Q: What does PBE give for MgMnOTe (Pm, monoclinic)?
A: The ⟨d⟩ from the Te site to its 6 NNs is 2.940 Å.